Calculated properties

SrPbZrSnO₆ (space group No. 82)
functional: GGA-PBE
me*: 0.43 m0

Na₂MgGeO₄ (space group No. 12)
functional: GGA-PBEsol
shortest Ge–neighbor distance in the first coordination shell: 1.885 angstrom
longest center-to-vertex distance in the Ge coordination polyhedron: 1.995 angstrom